Computed values

Calculations on simple cubic Bi [Pm-3m] with WC+SOC yield an average DOS within approximately ±0.2 eV of the Fermi level of 0.607 states/eV per atom and an average Fermi velocity of 11.92 10⁵ m/s.
With GGA-PBE, we obtain for Cd3B2Si3C2 [P-6m2] an average DOS within approximately ±0.2 eV of the Fermi level of 0.257 states/eV per atom.
With r²SCAN, we obtain for Ti2HfMoC4 [C2/m] ([010] axis strained uniaxially by -2.4%) an average DOS within approximately ±0.2 eV of the Fermi level of 0.322 states/eV per atom, an E(ε) − E(0) of 9.766 meV atom⁻¹ and a uniaxial normal stress (compression negative) of -12.07 GPa.
With DFT-LDA, we obtain for Ag3In3Bi2 [Pm] an average DOS within approximately ±0.2 eV of the Fermi level of 0.389 states/eV per atom.